We ran r2SCAN on r2SCAN+rVV10 geometries on a surface O atom (bonded to H and Si; donating an H bond to O; 2.5 Å below the adsorbate-free surface's top heavy atom) beside reacted acetic acid (split into C2H3O2 (on Si) and H (on O)) on dried amorphous SiO2, with strained, exposed Si and 1.4 free OH per nm² (coverage 0.69 per nm²) (remark: one small patch, and a learned potential made the glass; the surface is metastable, as it has a lower form; other products may be lower) and found that its Bader charge of O (ground state) is -1.50 e and its Bader charge of O (with the core hole, counting its charge) is -0.87 e.